Within r²SCAN, K1 Sc1 Te2 [R3m, rhombohedral] is found to have a hole mass (harmonic mean over directions) of 0.360 m_e. Ba1 Bi2 O3 S3 [Cm, monoclinic] was studied in GGA-PBEsol (remark: doubtful: the gap is so narrow that the bands may be inverted), where its hole mass (harmonic mean over directions) equals 1.630 m_e. Within r²SCAN, Pb5SSe4 [R3m] is found to have a hole mass (harmonic mean over directions) of 0.608 m_e. MgY2GeN4 [I-42m] was studied in GGA-PBEsol, where its hole mass (harmonic mean over directions) equals 1.594 m_e, its shear modulus (Hill average) equals 30.50 GPa, its Young's modulus (Hill average) equals 84.27 GPa, its elastic constant C11 equals 165.2 GPa and its elastic constant C12 equals 98.78 GPa. Within r²SCAN, Ca1 Ga2 N4 Si1 [I$\bar{4}$2m, tetragonal] is found to have a hole mass (harmonic mean over directions) of 1.034 m_e. Within r²SCAN, Cd1 K1 Li1 Se2 [I$\bar{4}$m2, tetragonal] is found to have a hole mass (harmonic mean over directions) of 0.599 m_e. Within HSE, Bi1 Ca2 K2 Sb1 [P4mm, tetragonal] (remark: doubtful) is found to have a hole mass (harmonic mean over directions) of 1.885 m_e. Within GGA-PBEsol, Ba2 F5 Fr1 [I4/mmm, tetragonal] (remark: doubtful) is found to have a hole mass (harmonic mean over directions) of 1.383 m_e. Within optPBE-vdW, As2 Mg4 Na1 P1 [P4/mmm, tetragonal] (remark: doubtful) is found to have a hole mass (harmonic mean over directions) of 0.493 m_e. ordered AgAlSe$_{1.5}$S$_{0.5}$ [C2, monoclinic] was studied in GGA-PBEsol, where its hole mass (harmonic mean over directions) equals 0.403 m_e, its shear modulus (Hill average) equals 18.06 GPa, its Young's modulus (Hill average) equals 48.98 GPa, its highest zone-centre vibration of the computed cell equals 411.2 cm⁻¹, its energy of mixing from AgAlSe2 and AgAlS2 in the I-42d structure equals 2.688 meV/atom and its transverse speed of sound in a polycrystal equals 1.933 km/s. Within optB88-vdW, Ba2 I2 Te1 [R$\bar{3}$m, rhombohedral] is found to have a hole mass (harmonic mean over directions) of 0.770 m_e, a shear modulus (Hill average) of 7.34 GPa, a Young's modulus (Hill average) of 18.96 GPa, an elastic constant C11 of 30.84 GPa and an elastic constant C12 of 9.86 GPa. Al1 B2 Ba1 Ga1 O7 [R3, rhombohedral] was studied in GGA-PBEsol (remark: doubtful), where its hole mass (harmonic mean over directions) equals 5.646 m_e. Within GGA-PBEsol, Al2 Ca1 Te4 [I422, tetragonal] is found to have a hole mass (harmonic mean over directions) of 0.273 m_e, a shear modulus (Hill average) of 16.30 GPa, a Young's modulus (Hill average) of 41.54 GPa, an elastic constant C11 of 38.67 GPa and an elastic constant C12 of 26.50 GPa. ordered AlAs$_{0.25}$Sb$_{0.75}$ [Amm2, orthorhombic] was studied in LAK, where its hole mass (harmonic mean over directions) equals 0.233 m_e. Cu2 O4 Sn1 Zn1 [C2/m, monoclinic] was studied in r2SCAN+D3(BJ) (remark: doubtful), where its hole mass (harmonic mean over directions) equals 2.691 m_e. Within r2SCAN+D3(BJ), Ga1 O4 Ta1 [I4$_{1}$md, tetragonal] is found to have a hole mass (harmonic mean over directions) of 1.891 m_e. KNO2 [Amm2] was studied in r²SCAN (remark: doubtful), where its hole mass (harmonic mean over directions) equals 2.966 m_e. Within GGA-PBEsol, Ca1 Mg2 N1 P1 [P4/mmm, tetragonal] (remark: doubtful: the gap is so narrow that the bands may be inverted) is found to have a hole mass (harmonic mean over directions) of 0.113 m_e. As2 Pt1 [C2/c, monoclinic] was studied in TASK (remark: doubtful), where its hole mass (harmonic mean over directions) equals 1.040 m_e. ordered Cs$_{0.5}$K$_{0.5}$TaO$_{3}$ [Fm$\bar{3}$m, cubic] was studied in rMS-RPBEl (remark: doubtful), where its hole mass (harmonic mean over directions) equals 1.488 m_e. F1 H1 La2 S1 Se1 [P3m1, trigonal] (1/1 SL) was studied in r²SCAN, where its hole mass (harmonic mean over directions) equals 1.353 m_e and its highest zone-centre vibration of the computed cell equals 948.3 cm⁻¹. Al5 As6 In1 [C222, orthorhombic] was studied in optPBE-vdW, where its hole mass (harmonic mean over directions) equals 0.246 m_e. S3 Se3 Sn2 Ti1 [P3m1, trigonal] was studied in rSCAN, where its hole mass (harmonic mean over directions) equals 0.221 m_e. Within GGA-PBEsol, CdGa2O4 [Imma] is found to have a hole mass (harmonic mean over directions) of 1.201 m_e, a shear modulus (Hill average) of 65.65 GPa, a Young's modulus (Hill average) of 175.1 GPa, a highest zone-centre vibration of the computed cell of 663.8 cm⁻¹, a Poisson's ratio (Hill average) of 0.333 and a longitudinal speed of sound in a polycrystal of 6.313 km/s.